Simulation summary

DFT-LDA predicts that trigonal MgCdSSe(112̄0) (P3m1) (4.2 Å thick layer) has an ionization energy of 6.54 eV.
BEEF-vdW gives tetragonal TiRu₂NiAl₂ (P4mm) a calculated band gap of 0.00 eV.